Computed values

formula & symmetry & system & functional & remark & result \\
\hline
WO2 & Fm-3m, cubic & +1% biaxial strain in the (001) plane & DFT (PBEsol) & - & density of states within about 0.2 eV of the Fermi level 1.362 states/eV per atom; mean Fermi velocity 2.052 10⁵ m/s; Drude plasma energy (mean over directions) 4.446 eV; Drude plasma energy (in the basal plane) 4.312 eV; Drude plasma energy (along c) 4.702 eV; resistivity times mean free path, ρλ (mean over directions) 5.993 10⁻¹⁶ Ω m² \\
MoSeTe & P-3m1, trigonal & on the lattice of ZrSeTe & LDA+SOC & doubtful: the gap is so narrow that the bands may be crossed or inverted & computed smallest direct gap 0.120 eV \\